Computed values

According to r²SCAN, tetragonal Na6PbO5 (I4mm) has an electronic permittivity of 3.31, an ionic permittivity of 4.91, a refractive index of 1.82, a birefringence of 0.034, a reflectance below the gap of 0.085 and an electronic polarisability of 17.1 Å³ per formula unit. At the r²SCAN level, SrAgRhF6 (P312) (remark: has imaginary modes; without LO-TO splitting) shows a highest zone-center phonon of 528 cm-1. According to r²SCAN, orthorhombic MgPt3O6 (Cmmm) has a mean phonon frequency (Mg) of 240 cm-1, a mean phonon frequency (Pt) of 193 cm-1 and a mean phonon frequency (O) of 533 cm-1. At the r2SCAN with spin–orbit coupling level, conduction electrons in monoclinic PtSnS4 (C2/m) shows a Seebeck coefficient at 600 K (doping 1e+18 per cm³) of -731 μV/K, a Seebeck coefficient at 600 K (doping 1e+19 per cm³) of -533 μV/K, a Seebeck coefficient at 600 K (doping 1e+20 per cm³) of -337 μV/K and a Seebeck coefficient at 600 K (doping 1e+21 per cm³) of -156 μV/K.